Calculated properties

We ran r²SCAN+rVV10 on the reaction Al* + 3 F* + 2 SiBr4(g) → Al vacancy + AlFBr2(g) + 2 SiFBr3(g) at a top Al atom (originally bonded to 5 F) on α-AlF$_3$ (11$\bar{2}$0) surface (lateral cell area of 1.39 nm²) (remark: this method missed its lab check on which materials etch) and found that its overall reaction energy per atom removed is 3.62 eV.